Computed values

According to SevenNet-l3i5 (machine-learned potential), orthorhombic intermetallic Cr<sub>5</sub>MnRh<sub>6</sub>(010) in No. 65 (film thickness 5.6 Å) (remark: not the ground state) has a γ<sub>surf</sub> of 1.85 J/m2. According to HSE06, tetragonal intermetallic V<sub>7</sub>Cr(100) in No. 139 (film thickness 10.4 Å) (remark: doubtful: it includes the strain energy of another functional's geometry) has a γ<sub>surf</sub> of 2.74 J/m2. At the r²SCAN level, orthorhombic zirconium nickel boride ZrNi<sub>5</sub>B<sub>2</sub>(100) in No. 71 (film thickness 8.4 Å) shows a γ<sub>surf</sub> of 2.64 J/m2. According to r²SCAN, tetragonal intermetallic Sc<sub>3</sub>NiZn<sub>2</sub>(110) in No. 123 (film thickness 4.6 Å) has a γ<sub>surf</sub> of 1.39 J/m2. At the PBEsol level, the (11-20) surface of ZrTa2NbN4 in P-6m2 (7.5 Å film) shows a γ<sub>surf</sub> of 2.82 J/m2. According to r2SCAN+SOC, the (100) surface of Ga3Al2P3Sb2 in Imm2 (4.0 Å film) (remark: doubtful: it includes the strain energy of another functional's geometry) has a γ<sub>surf</sub> of 0.59 J/m2. At the MACE-MPA-0 (machine-learned potential) level, cubic intermetallic HfTiMoCo(110) in No. 216 (film thickness 6.6 Å) shows a γ<sub>surf</sub> of 2.11 J/m2. At the HSE06 level, orthorhombic intermetallic Sr<sub>2</sub>Bi<sub>3</sub>(001) in No. 52 (film thickness 9.9 Å) (remark: doubtful: it includes the strain energy of another functional's geometry) shows a γ<sub>surf</sub> of 0.61 J/m2. According to HSE06, monoclinic magnesium tin iron fluoride MgSnFeF<sub>6</sub>(100) in No. 5 (film thickness 5.3 Å) has a γ<sub>surf</sub> of 0.29 J/m2. At the PBEsol level, the (010) surface of Pd4AuIn in C2/m (5.9 Å film) shows a γ<sub>surf</sub> of 1.72 J/m2. At the PET-OMat-S (machine-learned potential) level, rhombohedral intermetallic Mn<sub>3</sub>Ga<sub>4</sub>(0001) in No. 166 (film thickness 13.0 Å) shows a γ<sub>surf</sub> of 1.14 J/m2. According to PBEsol, trigonal zinc niobium fluoride ZnNbF<sub>6</sub>(11-20) in No. 149 (film thickness 7.5 Å) has a γ<sub>surf</sub> of 0.73 J/m2. According to HSE06, tetragonal intermetallic VWSn(110) in No. 139 (film thickness 6.7 Å) (remark: doubtful: it includes the strain energy of another functional's geometry) has a γ<sub>surf</sub> of 1.73 J/m2. At the HSE06 level, tetragonal intermetallic PdZn<sub>3</sub>(100) in No. 139 (film thickness 7.4 Å) (remark: doubtful: it includes the strain energy of another functional's geometry) shows a γ<sub>surf</sub> of 1.28 J/m2. At the PBEsol level, rhombohedral magnesium boride MgB(11-20) in No. 166 (film thickness 7.8 Å) shows a γ<sub>surf</sub> of 1.71 J/m2. At the r²SCAN level, monoclinic strontium magnesium tin nitride SrMg<sub>3</sub>SnN<sub>4</sub>(010) in No. 8 (film thickness 3.4 Å) shows a γ<sub>surf</sub> of 1.42 J/m2.